formula; symmetry; system; functional; result
TiSiC2; Cm; +1.2% biaxial strain in the (001) plane; PBE; "lattice constant a 37.30 Å; lattice constant b 3.248 Å; lattice constant c 5.558 Å; density 3.456 g/cm³; mean distance to the nearest neighbour 1.941 Å; shortest distance from C to its first shell of neighbours 1.875 Å"
SrPd2AsSb; I4mm; -; r²SCAN; "lattice constant a 4.523 Å; lattice constant c 10.68 Å; density 7.558 g/cm³; mean distance to the nearest neighbour 2.748 Å"
GaInAl2O6; P-3m1; (0001) biaxial strain, ε = +1.6%; PBE; "lattice constant a 3.243 Å; lattice constant c 11.82 Å; density 5.157 g/cm³; mean distance to the nearest neighbour 1.943 Å; shortest distance from Ga to its first shell of neighbours 2.103 Å; longest distance from Ga to its first shell of neighbours 2.103 Å"
GeSi3O8; P3; -; PBEsol; "lattice constant a 5.084 Å; lattice constant c 8.753 Å; density 2.415 g/cm³; mean distance to the nearest neighbour 1.626 Å"